Within r2SCAN+U, VPO4·H2O in C2/c is found to have a mean Bader charge (V) of 2.04 e, a mean Bader charge (H) of 0.66 e, a mean Bader charge (P) of 3.89 e and a mean Bader charge (O) of -1.45 e.
cesium tetrabromogallate in Pnma, #62 was studied in r2SCAN+rVV10, where its energy above hull equals 10 meV/atom, its cohesive energy equals 3.03 eV/atom and its density equals 3.94 g/cm³.
Sr3Pd2O6 in C2/c, #15 was studied in r²SCAN, where its distance to the next valence band equals 0.06 eV.
Within HSE06, Pd2BiAs in R-3m is found to have a theoretical band gap with spin-orbit coupling of 0.00 eV.
Ta3Au2 in I4/mmm was studied in r²SCAN, where its reflectance (450 nm) equals 53 %, its reflectance (550 nm) equals 51 %, its reflectance (633 nm) equals 51 % and its reflectance (650 nm) equals 51 %.
Cs2MnTe3 in Cmcm was studied in r2SCAN+rVV10, where its mean Bader basin volume (Cs) equals 41.3 Å³, its mean Bader basin volume (Mn) equals 15.4 Å³ and its mean Bader basin volume (Te) equals 48.7 Å³.
Ba4Bi2O9 in P-1, #2 was studied in r²SCAN, where its elastic constant (C44) equals 15.7 GPa, its elastic constant (C55) equals 37.5 GPa, its elastic constant (C66) equals 37.2 GPa, its elastic constant (C14) equals -5.4 GPa, its elastic constant (C15) equals 4.3 GPa and its elastic constant (C16) equals 12.4 GPa.
Within r²SCAN, Fe4ZnC in C2/c, #15 is found to have an electrons per atom (filled shells, Fe 3d) of 6.7, a band centre from the Fermi level (filled shells, Fe 3d) of -2.87 eV, an electrons per atom (filled shells, Zn 3d) of 10, a band centre from the Fermi level (filled shells, Zn 3d) of -7.62 eV, an electrons per atom (filled shells, C 2p) of 3.5 and a band centre from the Fermi level (filled shells, C 2p) of -5.74 eV.
Within r²SCAN, Ti5CrRu6 in Immm, #71 is found to have a magnetic moment of 0.19 μB/atom.
Within r²SCAN, Cr3P in Pm-3n is found to have a mean Bader charge (Cr) of 0.46 e and a mean Bader charge (P) of -1.39 e.
VMo2Te4Se2 in P3m1, #156 was studied in r2SCAN+rVV10, where its nearest neighbours (V–Se) equals 2.53 Å and its nearest neighbours (Mo–Te) equals 2.71 Å.
BaV2Cl6 in P-31m was studied in r2SCAN+U+rVV10, where its energy above hull equals 55 meV/atom and its density equals 3.11 g/cm³.
Ca2InSn in P21/m, #11 was studied in r²SCAN, where its interband ε2 (0.5 eV) equals 3.8, its interband ε2 (0.75 eV) equals 4.4, its interband ε2 (1 eV) equals 8.0, its interband ε2 (1.25 eV) equals 11, its interband ε2 (1.5 eV) equals 16 and its interband ε2 (2 eV) equals 20.
Within r²SCAN, MnNi4Cu in P21/m, #11 is found to have a mean Bader basin volume (Mn) of 10.2 Å³, a mean Bader basin volume (Ni) of 11.4 Å³ and a mean Bader basin volume (Cu) of 11.2 Å³.
Within HSE06, BSeF in C2/m is found to have a theoretical band gap of 2.84 eV.
Within r2SCAN shifted to the HSE06 gap, CsZn4P3 in P4/mmm, #123 is found to have a refractive index at long wavelengths of 2.95, an electronic permittivity of 8.69, a refractive index at 589 nm of 3.27, a birefringence at long wavelengths of 0.132, a birefringence at 589 nm of 0.139 and an onset of direct absorption at 1 per μm of 2.25 eV.
Sr2Ag3 in Immm was studied in r²SCAN, where its formation energy equals -0.26 eV/atom.
Within r²SCAN, BaMgGa2Sn2 in P-3m1, #164 is found to have a resistivity times mean free path along worst axis of 79.1 ×10⁻¹⁶ Ω m².
CrHfTaO6 in P42nm, #102 was studied in r2SCAN+U shifted to the HSE06 gap, where its refractive index at long wavelengths equals 2.13, its electronic permittivity equals 4.53, its refractive index at 589 nm equals 2.18, its birefringence at long wavelengths equals 0.113, its birefringence at 589 nm equals 0.119 and its Abbe number equals 32.
C6H18I2N2 in P21/c was studied in r2SCAN+rVV10 shifted to the HSE06 gap, where its refractive index at 589 nm (along b) equals 1.72, its refractive index at 589 nm (at 39° from a) equals 1.74 and its refractive index at 589 nm (at 40° from c) equals 1.76.
Within r²SCAN, Mn3CoAs4 in P2/m, #10 is found to have an electrons per atom (filled shells, Mn 3d) of 5.5, a band centre from the Fermi level (filled shells, Mn 3d) of -3.44 eV, an electrons per atom (filled shells, Co 3d) of 7.9, a band centre from the Fermi level (filled shells, Co 3d) of -2.08 eV, an electrons per atom (filled shells, As 4s) of 1.8 and a band centre from the Fermi level (filled shells, As 4s) of -11.51 eV.
RbZn2(SeO3)2(OH) in P-1, #2 was studied in r²SCAN, where its hole mass (at 14° from [1−10]) equals 3.6 m_e, its hole mass (at 27° from [110]) equals 9.0 m_e and its hole mass (at 14° from the normal to the ab plane) equals 17 m_e.
Ta3AsS3 in P63/m, #176 was studied in HSE06, where its theoretical band gap equals 0.00 eV.
Within r²SCAN, Pd14SnSb in P4/mmm, #123 is found to have a formation energy of -0.23 eV/atom.
Within r²SCAN, Sc2MgRh in Immm, #71 is found to have a mean Bader basin volume (Sc) of 14.0 Å³, a mean Bader basin volume (Mg) of 8.4 Å³ and a mean Bader basin volume (Rh) of 38.9 Å³.
BaCu4As3 in P4/mmm was studied in r²SCAN, where its quadrupole coupling size (Cu) equals 15.3 MHz and its highest NQR line (Cu) equals 8.03 MHz.
Sr2YPt4In3 in P-4m2, #115 was studied in r²SCAN, where its states at the Fermi level per eV per atom of its element (Sr 4d) equals 0.40, its states at the Fermi level per eV per atom of its element (Y 4d) equals 0.70, its states at the Fermi level per eV per atom of its element (Pt 5d) equals 0.26, its states at the Fermi level per eV per atom of its element (In 5s) equals 0.060 and its states at the Fermi level per eV per atom of its element (In 5p) equals 0.53.
Within r²SCAN, CsAu in Cmcm is found to have an electron effective mass of 0.29 m_e.
Within r2SCAN+U, Rb3V3O8 in P-3m1, #164 is found to have an electron effective mass of 48.00 m_e.
C8H4F3NO3 in Pnma, #62 was studied in r2SCAN+rVV10, where its volume equals 10.4 Å³/atom.
Within r2SCAN+U+rVV10, Rb3VBr6 in P21/c, #14 is found to have an electrons per atom (filled shells, Rb 4p) of 6.0, a band centre from the valence band top (filled shells, Rb 4p) of -9.45 eV, an electrons per atom (filled shells, V 3d) of 3.4, a band centre from the valence band top (filled shells, V 3d) of -1.55 eV, an electrons per atom (filled shells, Br 4p) of 5.6 and a band centre from the valence band top (filled shells, Br 4p) of -1.47 eV.
KLi2Br3 in Immm was studied in r2SCAN+rVV10, where its volume equals 25.7 Å³/atom.